{"compound": "HfSiO4", "space_group": "I41/amd", "system": "vacancy of O next to a vacancy of O, charge -2", "method": "r2SCAN", "remark": "such values missed their lab check, which had only other elements; the frozen core may make Hf's shifts 10 to 20% too large", "initial-state Hf 4f binding-energy shift from the perfect crystal (one atom 1.3 Å from the defect's centre) [eV]": -1.94, "initial-state Hf 4f binding-energy shift from the perfect crystal (one atom 2.8 Å from the defect's centre) [eV]": -0.41, "initial-state Hf 4f binding-energy shift from the perfect crystal (one atom 3.5 Å from the defect's centre) [eV]": -1.29}
{"compound": "monoclinic HfO2", "space_group": "P21/c", "system": "interstitial Ta, charge +3", "method": "r2SCAN", "remark": "such values missed their lab check, which had only other elements; the ground state's spin is unsure; the frozen core may make Hf's shifts 10 to 20% too large", "initial-state Hf 4f binding-energy shift from the perfect crystal (one atom 2.5 Å from the defect's centre) [eV]": -0.27, "initial-state Hf 4f binding-energy shift from the perfect crystal (one atom 2.9 Å from the defect's centre, the lower in value of 2 sorts there) [eV]": 0.51, "initial-state Hf 4f binding-energy shift from the perfect crystal (one atom 2.9 Å from the defect's centre, the higher in value of 2 sorts there) [eV]": 0.68, "initial-state Hf 4f binding-energy shift from the perfect crystal (one atom 3.0 Å from the defect's centre) [eV]": 0.56, "initial-state Hf 4f binding-energy shift from the perfect crystal (one atom 3.1 Å from the defect's centre) [eV]": 0.48, "initial-state Hf 4f binding-energy shift from the perfect crystal (one atom 3.3 Å from the defect's centre) [eV]": 0.71}